Simulation summary

crystal & system & functional & remark & transition level above valence band of Si0.5Ge0.5 (0/-1) [eV] & transition level above valence band of Si0.5Ge0.5 (-1/-2) [eV] \\
\hline
Si vacancy near the interface of pseudomorphic Si0.5Ge0.5 on Si(001) & 3.5 Å into Si0.5Ge0.5 from interface 1, local environment 2 Ge + 2 Si & TASK & one site in one model; the same calculation in HSE06 missed its lab check & 0.25 & 0.27 \\